Computed values

Task: estimate the PBE+D3 result for Ga at the In position in chalcopyrite CuInSe₂ (1 in every 8 substituted) (remark: doubtful: it includes the strain energy of another functional's geometry).
Answer: energy of substitution -0.1 eV

Task: estimate the LDA result for a (111)-oriented film of NiAs₂ (roughly 10 Å in thickness, outermost As sites occupied by Bi).
Answer: E_vac − E_F 4.2 eV